First-principles data

Formula	Space group	System	Functional	Density of states within about 0.4 eV of the Fermi energy [states/eV per atom]
C2 Mo1 Ta1	P-6m2	neutral Ta vacancy defect (VTa), 36 atoms/cell	GGA-PBEsol	0.457
Hf2ZrNb2S10	P1	-	PBE+D3(BJ)	0.298